{"formula": "Pt2SeTe", "sg": "P-6m2", "xc": "DFT-r2SCAN", "average volume per atom [Å³/atom]": 20.3}
{"formula": "copper zinc oxide (Cu6ZnO8)", "sg": "I4/mmm", "case": "P on the O site (P_O), 1 of 16 replaced", "xc": "DFT-r2SCAN", "substitution energy E_sub [eV]": 2.74}
{"formula": "SbSiTi", "case": "thin film exposing the (100) face, thickness ≈ 9 Å, indices referred to the ordered cell, V substituted for the outermost Ti", "xc": "DFT-r2SCAN", "remark": "doubtful", "electron work function [eV]": 4.56}
{"formula": "(110)-oriented AsN2S2Y6 surface", "sg": "C2/m", "case": "thickness t = 15.9 Å", "xc": "DFT-r2SCAN", "surface energy per unit area [J/m²]": 1.10}
{"formula": "CoNi3Al4 intermetallic", "sg": "Cmmm", "case": "Zn on the Al site (Zn_Al), Zn doping level: 6.25%", "xc": "DFT-r2SCAN", "electronic density of states near the Fermi level (within about 0.4 eV) [states/eV per atom]": 0.370, "spin polarisation in the vicinity of the Fermi level [%]": -8.61, "largest on-site spin moment [μ_B]": 1.085}
{"formula": "thallium cadmium zirconium fluoride (TlCdZrF7)", "sg": "Cmcm", "xc": "DD-RSH-CAM", "calculated largest energy gap near the Fermi level [eV]": 8.332, "calculated HOMO-LUMO gap [eV]": 8.332}
{"formula": "gold bismuth fluoride (AuBi2F12)", "sg": "P-1", "case": "nanosheet, layer number N = 1", "xc": "r2SCAN+D3(BJ)", "ΔE_f [eV per atom]": -1.71}
{"formula": "hafnium selenide (HfSe2)", "sg": "R-3m", "case": "nanosheet, layer number N = 1", "xc": "HSE06+D3", "ionization potential (IP) [eV]": 6.10}
{"formula": "NbVMn2 intermetallic", "sg": "P4/mmm", "case": "(110) facet, thickness t = 6.2 Å", "xc": "DFT-r2SCAN", "remark": "doubtful", "surface energy per unit area [J/m²]": 2.02}
{"formula": "Sr3ZnIn", "sg": "Cmcm", "case": "(001) surface, 8.5 Å film", "xc": "TM", "electron work function [eV]": 2.96}
{"formula": "Zr3Ir4 intermetallic", "sg": "R-3", "case": "Pd on the Ir site (Pd_Ir) (14-fold site), 1 of 16 replaced", "xc": "r2SCAN+rVV10", "remark": "doubtful: it includes the strain energy of another functional's geometry", "substitution energy E_sub [eV]": -0.32}
{"formula": "TiW4 intermetallic", "sg": "I4/m", "case": "(110) facet, thickness t = 14.9 Å", "xc": "MS-PBEl", "remark": "doubtful: it includes the strain energy of another functional's geometry", "surface energy per unit area [J/m²]": 3.98}